1. RbVOBrCl3 in P1, #1: GGA-PBEsol ΔH_f -1.61 eV/atom
2. Sc2AsS in C2/m: r2SCAN-L calculated VBM–CBM gap 0.00 eV
3. InGaAl2SbAs3 in Cm, #8: r²SCAN average nearest-neighbor distance around As (CN = 4) 2.519 Å, average nearest-neighbor distance around Sb (CN = 4) 2.675 Å
4. Ta4CuNiAl4 in Amm2, #38: r2SCAN+rVV10 DOS near E_F (about ±0.2 eV) 0.569 states/eV per atom